CH3CH2OH(ads) → CH2CH2OH(ads) + H(ads) on Ir(111) with 1.9 nm⁻² of preadsorbed hexafluoroacetylacetonate, 1.61 nm² cell, hfac: hexafluoroacetylacetonate by harmonic transition-state theory on r2SCAN+rVV10//rev-vdW-DF2 (remark: the same calculation in rev-vdW-DF2 missed its lab check on clean surfaces' barriers) => log10 of the forward rate constant in s⁻¹ at 200 °C 6.9, log10 of the forward rate constant in s⁻¹ at 300 °C 7.9, log10 of the forward rate constant in s⁻¹ at 400 °C 8.6, log10 of the reverse rate constant in s⁻¹ at 300 °C, per site at unit coverages 6.6
Ni(CH2CHCH2)2* + H* → Ni(CH2CHCH2)* + CH3CHCH2* step on Si-terminated NiSi2(111) bearing a H precoverage of 7.8 atoms per nm², 1.15 nm² cell by harmonic transition-state theory on r2SCAN+rVV10//rev-vdW-DF2 (remark: the same calculation in rev-vdW-DF2 missed its lab check on clean surfaces' barriers; the layer rearranges into a higher form than its reference, and a lower one may exist; the barrier may be too low, as DFT didn't follow the whole path; DFT didn't follow the whole path; may be too fast, as any rise to the separated fragments isn't counted) => log10(k_f/s⁻¹) at 200 °C, per site at unit coverages 8.4, log10(k_f/s⁻¹) at 300 °C, per site at unit coverages 9.4, log10(k_f/s⁻¹) at 400 °C, per site at unit coverages 10.1
HCOOH* → HCOO* + H* on Ru(0001) with 1.9 chd per nm², 1.59 nm² cell, chd: 1,3-cyclohexadiene by harmonic transition-state theory on optB88-vdW//rev-vdW-DF2 (remark: the same calculation in rev-vdW-DF2 missed its lab check on clean surfaces' barriers) => log10 of the forward rate constant in s⁻¹ at 200 °C 12.5, log10 of the forward rate constant in s⁻¹ at 300 °C 12.6, log10 of the forward rate constant in s⁻¹ at 400 °C 12.8, log10 of the reverse rate constant in s⁻¹ at 300 °C, per site at unit coverages 3.2
surface reaction MoBr4_ad → MoBr3_ad + Br_ad on Si-terminated MoSi2(112) (tetragonal phase) in the presence of 5.6 coadsorbed I per nm², 1.24 nm² cell by harmonic transition-state theory on rev-vdW-DF2 (remark: this method missed its lab check on clean surfaces' barriers; the surface itself rearranges; the layer rearranges into a higher form than its reference, and a lower one may exist; the search may have missed a lower arrangement of the layer; may be too fast, as any rise to the separated fragments isn't counted) => log10 of the forward rate constant in s⁻¹ at 200 °C 3.0, log10 of the forward rate constant in s⁻¹ at 300 °C 4.6, log10 of the forward rate constant in s⁻¹ at 400 °C 5.8, log10(s_r) at 300 °C, with s_r the reactive sticking coefficient without blocking by the layer -11.9